First-principles data

Task: estimate the LDA result for BAl3P3As (space group Pm).
Answer: volume 18 Å³/atom

Q: What does PET-OMAD-S (machine-learned potential) give for PdAlSn (space group F-43m)?
A: The polycrystalline transverse sound velocity is 2.125 km/s and the elastic-constant Debye temperature TD is 265.1 K.

Task: estimate the SevenNet-0 (machine-learned potential) result for Pb4SSe2Te (space group P2/m).
Answer: K0 42 GPa

Q: What does r²SCAN give for orthorhombic BaSi2 (space group Pnma) (+0.5% uniaxial strain along [001]) (remark: doubtful)?
A: The εs is 17.

Task: estimate the r2SCAN+rVV10 result for Fr2NaTl3Cl6 (space group Amm2).
Answer: volume 36 Å³/atom

Q: What does rev-vdW-DF2 give for AuCd2InS4 (space group I-42m)?
A: The formation energy per atom is -0.5 eV atom⁻¹.

Task: estimate the PET-MAD-S 1.6 (machine-learned potential) result for Hf2TiZr6Ag3 (space group Cmmm).
Answer: polycrystalline transverse sound velocity 1.950 km/s and elastic-constant Debye temperature TD 235.6 K

Task: estimate the PBEsol result for GeTi2SiSb2 (space group P-4m2).
Answer: C33 230.6 GPa, C44 100.8 GPa, ħω_p (directional average) 3.914 eV, in-plane Drude plasma frequency 4.500 eV, free-carrier plasma energy in the c direction 2.338 eV and direction-averaged ρλ 16.82 10⁻¹⁶ Ω m²